DFT results

SCAN run on BiBaSe₂Br (space group I4mm) (remark: doubtful: it includes the strain energy of another functional's geometry) finished: energy of formation = -1.1 eV per atom